First-principles data

Compound & Space group & Case & Method & Result & measured \\
\hline
SnB$_{4}$S$_{7}$ & Pmn2$_{1}$ & - & r²SCAN shifted to the HSE06 gap & refractive index at long wavelengths 2.65; electronic permittivity 7.05; refractive index at 589 nm 2.81; birefringence at long wavelengths 0.097; birefringence at 589 nm 0.138; Abbe number 14 & - \\
ZnFe2O4 & R3m & - & DFT-HSE06 & calculated least direct gap 3.13 eV & ZnFe2O4 (spinel, Fd-3m): smallest direct gap 2.33 eV (ceramic, optical, partially inverted spinel, diffuse reflectance) \\
Ag$_{2}$CuBr$_{4}$ & I-42m & - & DFT-HSE06 & sizes of the largest moments within atomic spheres (Cu) 0.57 μB & - \\
V$_{6}$SiP & Pm-3 & - & DFT-r2SCAN & field gradient Vzz (V) -2.12 ×10²¹ V/m²; field gradient's asymmetry (V) 0.53; quadrupole coupling size (V) 2.67 MHz; highest NQR line (V) 0.555 MHz; field gradient Vzz (Si) 0.00 ×10²¹ V/m²; field gradient Vzz (P) 0.00 ×10²¹ V/m² & - \\
SrDy2CuO5 & Pnma & - & r²SCAN+U & net moment without 4f moments 0.00 μB per formula unit & - \\
Ag6ZnGa & P-1 & - & DFT-r2SCAN & reflectance (450 nm) 71 %; reflectance (550 nm) 79 %; reflectance (633 nm) 82 %; reflectance (650 nm) 83 % & - \\
Mg$_{4}$Pt$_{3}$Au & P4/mmm & - & DFT-r2SCAN & formation energy -0.83 eV/atom & - \\
MgCd4Te5 & R3m & - & r²SCAN+rVV10 & hole mass (in the ab plane) 0.63 m_e; hole mass (along c) 4.3 m_e & - \\
TlMo3O8 & C2/m & - & r²SCAN+U & nearest neighbours (Mo–O) 1.72 Å; nearest neighbours (Tl–O) 2.89 Å & - \\
V6CrFe2 & P-3m1 & - & DFT-r2SCAN & interband ε2 (3 eV) 24; interband ε2 (5 eV) 9.2 & - \\
CaY$_{3}$Rh$_{4}$ & P4/mmm & - & DFT-r2SCAN & unscreened plasma energy of free electrons 5.45 eV; lowest plasmon 10.52 eV; plasmonic quality −ε1/ε2 at 633 nm 0.61; sunlight absorbed by an opaque piece 39 %; daylight through a 10 nm film 45 %; width of hyperbolic range 0.00 eV & - \\
Tl$_{5}$SbSe$_{4}$Cl$_{2}$ & Amm2 & 121Sb Mössbauer spectrum & r²SCAN+rVV10 & isomer shift against InSb (Sb) 1.49 mm/s; quadrupole coupling (Sb) 0.64 mm/s; field gradient Vzz (Sb) -1.47 ×10²¹ V/m²; field gradient's asymmetry (Sb) 0.08 & - \\
Ba$_{6}$Au$_{3}$Ge & P2$_{1}$/m & - & DFT-r2SCAN & formation energy -0.62 eV/atom & - \\
Ca$_{6}$Au$_{2}$S & P2$_{1}$/c & - & DFT-r2SCAN & mean Bader charge (Ca) 1.23 e; mean Bader charge (Au) -2.86 e; mean Bader charge (S) -1.66 e & - \\
SnGe2TeSe2 & Cmc21 & 119Sn Mössbauer spectrum & r²SCAN+rVV10 & isomer shift against CaSnO3 or SnO2 (Sn) 3.47 mm/s; quadrupole splitting (Sn) -0.50 mm/s; field gradient Vzz (Sn) 5.98 ×10²¹ V/m²; field gradient's asymmetry (Sn) 0.25 & - \\
Er$_{4}$Ni$_{13}$C$_{4}$ & Cmmm & - & DFT-r2SCAN & states at the Fermi level 0.47 per eV per atom & - \\
Ba$_{2}$Sr$_{6}$Pd & Fm-3m & - & DFT-r2SCAN & plasma frequency 2.03 eV; rms Fermi velocity 3.55 ×10⁵ m/s; resistivity times mean free path 44.7 ×10⁻¹⁶ Ω m²; spin polarisation of current -3 % & - \\
Rb$_{3}$AlO$_{3}$ & C2/m & - & DFT-r2SCAN & electron mass (at 30° from the normal to the ab plane) 0.39 m_e; electron mass (along b) 0.39 m_e; electron mass (at 30° from a) 0.45 m_e & - \\
FrFePO$_{4}$·6H$_{2}$O & Imm2 & - & r²SCAN+U & formation energy -1.44 eV/atom & - \\
MnHfO3 & R-3 & - & DFT-HSE06 & calculated least direct gap 4.95 eV; calculated band gap with spin-orbit coupling 4.79 eV & - \\
TaMoCo$_{4}$ & F-43m & - & DFT-r2SCAN & site moments (Mo) 0.83 μB; site moments (Co) 1.79 μB & - \\
KCoRhF$_{6}$ & P312 & - & r²SCAN+U & site moments (Co) 2.65 μB & - \\
PdPtBi$_{4}$ & P2$_{1}$/c & - & r²SCAN+rVV10 & unscreened plasma energy of free electrons 3.52 eV; least unscreened plasma energy over polarisations 3.46 eV; lowest plasmon 14.30 eV; plasmonic quality −ε1/ε2 at 633 nm 0.27; sunlight absorbed by an opaque piece 33 %; daylight through a 10 nm film 14 % & - \\
La$_{3}$Pt$_{2}$Ga$_{3}$ & P-62m & - & DFT-r2SCAN & resistivity times mean free path along worst axis 24.8 ×10⁻¹⁶ Ω m² & - \\
CuIn5Se8 & F-43m & - & r²SCAN+rVV10 & elastic constant (C11) 78.2 GPa; elastic constant (C12) 59.0 GPa; elastic constant (C44) 35.2 GPa & - \\
C22H12N2 & P21/c & - & r²SCAN+rVV10 & electron density of states mass 4.4 m_e; effective density of conduction states at 300 K 2.3e+20 per cm³; distance to the next conduction band 0.00 eV; hole mass 4.0 m_e; hole density of states mass 4.5 m_e; effective density of valence states at 300 K 2.4e+20 per cm³ & - \\
inverse spinel NiAl$_{2}$O$_{4}$ & Imma & - & r²SCAN+U & magnetic moment 0.00 μB/atom & - \\
SrFe$_{2}$(PO$_{4}$)$_{2}$ & P2$_{1}$/c & - & r²SCAN+U & electron density of states mass 18 m_e; effective density of conduction states at 300 K 1.9e+21 per cm³; distance to the next conduction band of its spin 0.03 eV; hole density of states mass 23 m_e; effective density of valence states at 300 K 2.8e+21 per cm³; distance to the next valence band of its spin 0.02 eV & - \\
MgPdZn$_{2}$Ga & Cmcm & - & DFT-r2SCAN & mean Bader basin volume (Mg) 6.4 Å³; mean Bader basin volume (Pd) 22.1 Å³; mean Bader basin volume (Zn) 15.6 Å³; mean Bader basin volume (Ga) 20.4 Å³ & - \\
LaAg2Zn & C2/c & - & DFT-r2SCAN & volume 21.9 Å³/atom & - \\
C$_{17}$H$_{21}$N & P-1 & - & r²SCAN+rVV10 & electron mass (at 10° from a) 4.1 m_e; electron mass (at 11° from b) 12 m_e & - \\
CaZr$_{2}$N$_{3}$ & Immm & - & DFT-r2SCAN & nearest neighbours (Zr–N) 2.06 Å; nearest neighbours (Ca–N) 2.80 Å & - \\